At the HSE06 level, MoNiSi (space group Imma) shows a density of states within about 0.2 eV of the Fermi level of 0.372 states/eV per atom.
At the optB88-vdW level, cubic YMgLa2 (space group Fm-3m, no. 225) (in the unit cell of CaMgLa2) shows a density of states within about 0.2 eV of the Fermi level of 1.423 states/eV per atom and a mean Fermi velocity of 2.821 10⁵ m/s.
According to optB88-vdW, trigonal LaCaCu2Ga2 (space group P-3m1, no. 164) has a density of states within about 0.2 eV of the Fermi level of 0.886 states/eV per atom.
At the HSE06 level, tetragonal CaAuZn2Sn (space group I4mm, no. 107) (in the unit cell of CaAuZn2Ge) shows a density of states within about 0.2 eV of the Fermi level of 0.313 states/eV per atom.
According to LDA, orthorhombic Zr5Ru (space group Cmmm, no. 65) (in the unit cell of Nb5Ru) has a density of states within about 0.2 eV of the Fermi level of 1.014 states/eV per atom.
According to LAK, cubic VCo (space group Pm-3m, no. 221) has a density of states within about 0.2 eV of the Fermi level of 0.360 states/eV per atom, a mean Fermi velocity of 2.649 10⁵ m/s, a spin polarisation near the Fermi level of 77.99 % and a largest spin moment on one atom of 1.774 μB.
According to MS-PBEl, tetragonal MoCo2Al3 (space group P4/mmm, no. 123) has a density of states within about 0.2 eV of the Fermi level of 0.678 states/eV per atom.
At the LDA level, NbCu4 (space group I4/m) shows a density of states within about 0.2 eV of the Fermi level of 0.658 states/eV per atom.
According to PBEsol, white tin (Sn) (-1.2% [100] uniaxial strain) has a density of states within about 0.2 eV of the Fermi level of 0.465 states/eV per atom, a mean Fermi velocity of 12.83 10⁵ m/s, a Drude plasma energy (mean over directions) of 9.175 eV, a resistivity times mean free path, ρλ (mean over directions) of 8.288 10⁻¹⁶ Ω m² and a uniaxial stress, positive in tension of 0.154 GPa.
According to r2SCAN+rVV10, hexagonal ReSTe (space group P-6m2, no. 187) has a density of states within about 0.2 eV of the Fermi level of 0.800 states/eV per atom, a shear modulus (Hill average) of 16.24 GPa, a Young's modulus (Hill average) of 43.57 GPa, an elastic constant C11 of 90.45 GPa, an elastic constant C12 of 66.61 GPa and an elastic constant C13 of 22.39 GPa.
At the HSEsol+SOC level, delafossite PdCoO2 (space group R-3m) shows a density of states within about 0.2 eV of the Fermi level of 0.073 states/eV per atom.
At the rev-vdW-DF2 level, hexagonal YPtGe (space group P63mc, no. 186) shows a density of states within about 0.2 eV of the Fermi level of 0.565 states/eV per atom.
According to PBEsol, tetragonal MgAlIn2 (space group I-4m2, no. 119) (under biaxial strain of -3% in the (001) plane) has a density of states within about 0.2 eV of the Fermi level of 0.415 states/eV per atom, a mean Fermi velocity of 12.74 10⁵ m/s and a mean in-plane stress, positive in tension of -1.045 GPa.
At the PBEsol level, fcc Ca (space group Fm-3m, no. 225) (uniaxial ε_[111] = +3%, ε_⊥ = 0) shows a density of states within about 0.2 eV of the Fermi level of 1.243 states/eV per atom, a mean Fermi velocity of 3.717 10⁵ m/s, a Drude plasma energy (mean over directions) of 4.162 eV, a Drude plasma energy (in the basal plane) of 4.187 eV, a Drude plasma energy (along c) of 4.112 eV and a resistivity times mean free path, ρλ (mean over directions) of 12.03 10⁻¹⁶ Ω m².
At the PBEsol level, tetragonal BaCrNiAs2 (space group I-4m2, no. 119) (under biaxial strain of +2.4% in the (100) plane) shows a density of states within about 0.2 eV of the Fermi level of 0.522 states/eV per atom, a spin polarisation near the Fermi level of 57.97 %, a largest spin moment on one atom of 2.123 μB, an energy relative to the unstrained cell of 9.502 meV/atom and a mean in-plane stress, positive in tension of 3.099 GPa.
According to rMGGAC, rhombohedral La2PtTe (space group R-3m, no. 166) has a density of states within about 0.2 eV of the Fermi level of 0.524 states/eV per atom and a mean Fermi velocity of 2.763 10⁵ m/s.